{"formula": "cubic nickel monoaluminide", "sg": "Pm-3m, no. 221", "case": "off-center C_Ni paired with off-center O_Ni, CsCl-type, 108 sites, relaxed pair distance 2.79 Å, unrelaxed site spacing 4.05 Å, sharing 2 host nearest neighbours, C neighbours 1 Ni + 4 Al, O neighbours 4 Al + 1 Ni", "xc": "r2SCAN", "remark": "not checked against measurements; the lone C has another site of nearly the same energy; may include binding to the vacancies beside the guests", "pair binding energy (positive when binding is favorable) [eV]": 0.458}
{"formula": "cubic molybdenum", "sg": "Im-3m, no. 229", "case": "Cu_Mo-C_i pair, separated by 1.89 Å, 4 host atoms adjacent to both, 5 Mo around C, 108-site supercell", "xc": "PBEsol on rescaled r2SCAN geometries", "remark": "not checked against measurements; the interaction reaches far, so further shells and periodic images may matter", "pair binding energy (positive when binding is favorable) [eV]": 0.807}
{"formula": "cubic copper", "sg": "Fm-3m, no. 225", "case": "Co_Cu-N_i pair, separated by 1.79 Å, 4 host atoms adjacent to both, 5 Cu around N, 108-site supercell", "xc": "r2SCAN", "remark": "not checked against measurements; the functionals find different magnetic states; a lower filling of the d orbitals may be missing", "pair binding energy (positive when binding is favorable) [eV]": 0.399}
{"formula": "cubic aluminum", "sg": "Fm-3m, no. 225", "case": "Cu_Al-N_i pair, 4.36 Å pair in a 108-site cell, 1 host atom common to both first shells, N–Al coordination number 4", "xc": "RPBE on rescaled r2SCAN geometries", "remark": "not checked against measurements; may not be converged with the k-mesh", "pair binding energy (positive when binding is favorable) [eV]": -0.008}
{"formula": "one Nb atom on free-standing monolayer 1H-MoS2 with three empty S columns about one ring", "xc": "HSE06+rVV10 on r2SCAN+rVV10 geometries", "remark": "the same calculation in r2SCAN+rVV10 missed its lab check", "binding energy at the most stable site, relative to the free atom (positive = bound) [eV]": 7.10, "relative energy of the permeation transition state (reference: isolated atom) [eV]": -4.77, "energy at the most stable site relative to an adatom on the pristine sheet [eV]": -4.42, "transition-state energy for passing through the sheet, relative to an adatom on the pristine sheet [eV]": -2.09}
{"formula": "one V atom on free-standing monolayer 1H-MoTe2 with O in place of one Te of the upper face", "xc": "RPBE on r2SCAN+rVV10 geometries", "remark": "the same calculation in r2SCAN+rVV10 missed its lab check", "binding energy at the most stable site, relative to the free atom (positive = bound) [eV]": 3.20, "relative energy of the permeation transition state (reference: isolated atom) [eV]": -0.79, "energy at the most stable site relative to an adatom on the pristine sheet [eV]": -1.73, "transition-state energy for passing through the sheet, relative to an adatom on the pristine sheet [eV]": 0.68}
{"formula": "cubic iridium", "sg": "Fm-3m, no. 225", "case": "H_i-N_i defect pair, 108-site cell, pair separation 4.12 Å, no common host neighbours, H with 6 and N with 4 Ir neighbours", "xc": "RPBE on rescaled r2SCAN geometries", "remark": "not checked against measurements", "pair binding energy (positive when binding is favorable) [eV]": 0.016}
{"formula": "one Ga atom on suspended single-layer h-BN with a 21.8° tilt GB made of 5-7 rings, N-N bonded", "xc": "RPBE on r2SCAN+rVV10 geometries", "remark": "the same calculation in r2SCAN+rVV10 missed its lab check", "binding energy at the most stable site, relative to the free atom (positive = bound) [eV]": 0.47, "relative energy of the permeation transition state (reference: isolated atom) [eV]": 2.03, "energy at the most stable site relative to an adatom on the pristine sheet [eV]": -0.54, "transition-state energy for passing through the sheet, relative to an adatom on the pristine sheet [eV]": 1.96}
{"formula": "Ru", "sg": "P63/mmc", "case": "F-N pair (F off-centre on a vacant Ru site and interstitial N), 96-site supercell, 2.47 Å apart, sharing no host neighbours, F beside 3 Ru, N beside 5 Ru", "xc": "RPBE on rescaled r2SCAN geometries", "remark": "not checked against measurements; may include binding to the vacancy beside F; the interaction reaches far, so further shells and periodic images may matter", "pair binding energy (positive when binding is favorable) [eV]": 1.119}
{"formula": "single Cr adatom on free-standing pristine monolayer 1H-WSe2 under 4% biaxial tensile strain", "xc": "r2SCAN+rVV10", "remark": "this method missed its lab check", "binding energy at the most stable site, relative to the free atom (positive = bound) [eV]": 1.17, "energy at the most stable site relative to bulk Cr [eV]": 2.58}
{"formula": "Sr single atom + V_Se(top) in free-standing 1T-HfSe2 monolayer", "xc": "RPBE on r2SCAN+rVV10 geometries", "remark": "the same calculation in r2SCAN+rVV10 missed its lab check", "binding energy at the most stable site, relative to the free atom (positive = bound) [eV]": 2.53, "energy at the most stable site relative to an adatom on the pristine sheet [eV]": 0.14}
{"formula": "cubic rhodium", "sg": "Fm-3m, no. 225", "case": "pair of Mn atoms, each substituting for Rh,, periodic simulation cell of 108 sites", "xc": "RPBE on rescaled r2SCAN geometries", "remark": "the same calculation in r2SCAN missed its lab check on indium's pairs in Cu and Ag", "maximum binding energy among the configurations examined (attraction positive) [eV]": -0.002}
{"formula": "one P atom on free-standing monolayer h-BN, single B vacancy with 3 rim atoms replaced by O", "xc": "RPBE-D3(0) on r2SCAN+rVV10 geometries", "remark": "barely checked against measurements", "binding energy at the most stable site (relative to the free atom, positive if bound) [eV]": 0.14, "energy relative to an adatom on the pristine sheet, at its deepest site [eV]": 0.00}
{"formula": "one yttrium atom on an unsupported, defect-free monolayer of InSe", "xc": "rev-vdW-DF2 on r2SCAN+rVV10 geometries", "remark": "the same calculation in r2SCAN+rVV10 missed its lab check; a lower state that displaces an atom of the sheet isn't counted", "binding energy at the most stable site, relative to the free atom (positive = bound) [eV]": 3.54}
{"formula": "one V atom on free-standing monolayer GaSe with one Se vacancy in the upper face", "xc": "HSE06+rVV10 on r2SCAN+rVV10 geometries", "remark": "the same calculation in r2SCAN+rVV10 missed its lab check", "binding energy at the most stable site, relative to the free atom (positive = bound) [eV]": 3.82, "relative energy of the permeation transition state (reference: isolated atom) [eV]": -1.01, "energy at the most stable site relative to an adatom on the pristine sheet [eV]": -2.89, "transition-state energy for passing through the sheet, relative to an adatom on the pristine sheet [eV]": -0.08}
{"formula": "single selenium atom on a pristine suspended single-layer 1H-MoS2 membrane", "xc": "rev-vdW-DF2 on r2SCAN+rVV10 geometries", "remark": "barely checked against measurements", "binding energy at the most stable site (relative to the free atom, positive if bound) [eV]": 1.65}
{"formula": "one C guest atom on free-standing monolayer 1H-WS2 with a top-and-bottom pair of V_S (closest possible)", "xc": "RPBE-D3(0) on r2SCAN+rVV10 geometries", "remark": "barely checked against measurements", "binding energy at the most stable site (relative to the free atom, positive if bound) [eV]": 7.72, "energy relative to an adatom on the pristine sheet, at its deepest site [eV]": -5.82}
{"formula": "Cs adatom on freestanding 1H-MoS2 (monolayer) with a triple S-column vacancy around one ring", "xc": "r2SCAN+rVV10", "remark": "this method missed its lab check", "binding energy at the most stable site, relative to the free atom (positive = bound) [eV]": 3.66, "relative energy of the permeation transition state (reference: isolated atom) [eV]": 2.42, "energy at the most stable site relative to bulk Cs [eV]": -2.89, "saddle-point energy for Cs permeation through the sheet, relative to bulk Cs [eV]": 3.20, "energy at the most stable site relative to an adatom on the pristine sheet [eV]": -1.49, "transition-state energy for passing through the sheet, relative to an adatom on the pristine sheet [eV]": 4.60}
{"formula": "cubic cobalt", "sg": "Fm-3m, no. 225", "case": "N_i-O_i defect pair, periodic simulation cell of 108 sites", "xc": "PBEsol on rescaled r2SCAN geometries", "remark": "not checked against measurements", "maximum binding energy among the configurations examined (attraction positive) [eV]": -0.048}
{"formula": "one Ca atom on free-standing monolayer 1H-NbS2 with one S vacancy in the upper face", "xc": "RPBE on rev-vdW-DF2 geometries", "remark": "the same calculation in r2SCAN+rVV10 missed its lab check", "binding energy at the most stable site, relative to the free atom (positive = bound) [eV]": 3.93, "relative energy of the permeation transition state (reference: isolated atom) [eV]": -0.14, "energy at the most stable site relative to an adatom on the pristine sheet [eV]": 0.61, "transition-state energy for passing through the sheet, relative to an adatom on the pristine sheet [eV]": 4.41}
{"formula": "Cd single atom + V_S(top) in free-standing 1T-SnS2 monolayer", "xc": "HSE06+rVV10 on r2SCAN+rVV10 geometries", "remark": "the same calculation in r2SCAN+rVV10 missed its lab check; a lower state that displaces an atom of the sheet isn't counted", "binding energy at the most stable site, relative to the free atom (positive = bound) [eV]": 0.93, "energy at the most stable site relative to an adatom on the pristine sheet [eV]": -0.68}
{"formula": "one S atom on free-standing monolayer h-BN, single B vacancy with 3 rim atoms replaced by O", "xc": "rev-vdW-DF2 on r2SCAN+rVV10 geometries", "remark": "barely checked against measurements", "binding energy at the most stable site (relative to the free atom, positive if bound) [eV]": 1.01, "energy relative to an adatom on the pristine sheet, at its deepest site [eV]": -0.04}
{"formula": "one In atom on free-standing pristine monolayer 1H-WSe2, at 2% biaxial tension", "xc": "HSE06+rVV10 on r2SCAN+rVV10 geometries", "remark": "the same calculation in r2SCAN+rVV10 missed its lab check", "binding energy at the most stable site, relative to the free atom (positive = bound) [eV]": 1.16, "relative energy of the permeation transition state (reference: isolated atom) [eV]": 3.10}
{"formula": "one Sr atom on free-standing monolayer 1H-MoSe2 with O in place of one Se of the upper face", "xc": "HSE06+rVV10 on r2SCAN+rVV10 geometries", "remark": "the same calculation in r2SCAN+rVV10 missed its lab check", "binding energy at the most stable site, relative to the free atom (positive = bound) [eV]": 2.55, "relative energy of the permeation transition state (reference: isolated atom) [eV]": 2.36, "energy at the most stable site relative to an adatom on the pristine sheet [eV]": -1.25, "transition-state energy for passing through the sheet, relative to an adatom on the pristine sheet [eV]": 3.66}
{"formula": "single Ta atom on freestanding monolayer 1H-MoSe2 with one Mo and three adjacent Se atoms removed from the upper face", "xc": "HSE06+rVV10 on r2SCAN+rVV10 geometries", "remark": "the same calculation in r2SCAN+rVV10 missed its lab check", "binding energy at the most stable site, relative to the free atom (positive = bound) [eV]": 9.34, "relative energy of the permeation transition state (reference: isolated atom) [eV]": -8.14, "energy at the most stable site relative to an adatom on the pristine sheet [eV]": -6.95, "transition-state energy for passing through the sheet, relative to an adatom on the pristine sheet [eV]": -5.74}
{"formula": "one Pb atom on free-standing monolayer GaSe with one Se vacancy in the upper face", "xc": "RPBE on r2SCAN+rVV10 geometries", "remark": "the same calculation in r2SCAN+rVV10 missed its lab check; may not be converged", "binding energy at the most stable site, relative to the free atom (positive = bound) [eV]": 1.71, "relative energy of the permeation transition state (reference: isolated atom) [eV]": 0.51, "energy at the most stable site relative to an adatom on the pristine sheet [eV]": -1.34, "transition-state energy for passing through the sheet, relative to an adatom on the pristine sheet [eV]": 0.88}
{"formula": "single hydrogen atom on a suspended single-layer 1H-WSe2 membrane with one selenium atom missing from its upper side", "xc": "r2SCAN+rVV10", "remark": "barely checked against measurements", "binding energy at the most stable site (relative to the free atom, positive if bound) [eV]": 2.60, "E(adsorbed) − E(sheet) − ½E(H2), deepest site [eV]": -0.28}
{"formula": "one S guest atom on free-standing monolayer 1H-WSe2 with a top-and-bottom pair of V_Se (closest possible)", "xc": "rev-vdW-DF2 on r2SCAN+rVV10 geometries", "remark": "barely checked against measurements", "binding energy at the most stable site (relative to the free atom, positive if bound) [eV]": 5.97, "energy relative to an adatom on the pristine sheet, at its deepest site [eV]": -4.18}
{"formula": "Sr single atom + V_S(top) in free-standing 1T-TiS2 monolayer", "xc": "r2SCAN+rVV10", "remark": "this method missed its lab check", "binding energy at the most stable site, relative to the free atom (positive = bound) [eV]": 4.75, "relative energy of the permeation transition state (reference: isolated atom) [eV]": -1.43, "energy at the most stable site relative to bulk Sr [eV]": -2.77, "saddle-point energy for Sr permeation through the sheet, relative to bulk Sr [eV]": 0.55, "energy at the most stable site relative to an adatom on the pristine sheet [eV]": 0.24, "transition-state energy for passing through the sheet, relative to an adatom on the pristine sheet [eV]": 3.56}
{"formula": "lone Y atom on a free-standing 1H-MoS2 sheet, one layer thick, with Nb substituting for one Mo", "xc": "RPBE on r2SCAN+rVV10 geometries", "remark": "the same calculation in r2SCAN+rVV10 missed its lab check", "binding energy at the most stable site, relative to the free atom (positive = bound) [eV]": 3.48, "relative energy of the permeation transition state (reference: isolated atom) [eV]": 2.55, "energy at the most stable site relative to an adatom on the pristine sheet [eV]": -1.68, "transition-state energy for passing through the sheet, relative to an adatom on the pristine sheet [eV]": 4.35}
{"formula": "Sr single atom + V_Se(top) in free-standing 1T-PtSe2 monolayer", "xc": "rev-vdW-DF2 on r2SCAN+rVV10 geometries", "remark": "the same calculation in r2SCAN+rVV10 missed its lab check", "binding energy at the most stable site, relative to the free atom (positive = bound) [eV]": 3.82, "relative energy of the permeation transition state (reference: isolated atom) [eV]": -1.48, "energy at the most stable site relative to an adatom on the pristine sheet [eV]": -1.59, "transition-state energy for passing through the sheet, relative to an adatom on the pristine sheet [eV]": 0.76}
{"formula": "one Pb atom on free-standing monolayer InSe with one Se vacancy in the upper face", "xc": "rev-vdW-DF2 on r2SCAN+rVV10 geometries", "remark": "the same calculation in r2SCAN+rVV10 missed its lab check", "binding energy at the most stable site, relative to the free atom (positive = bound) [eV]": 2.32, "relative energy of the permeation transition state (reference: isolated atom) [eV]": -1.11, "energy at the most stable site relative to an adatom on the pristine sheet [eV]": -0.87, "transition-state energy for passing through the sheet, relative to an adatom on the pristine sheet [eV]": 0.35}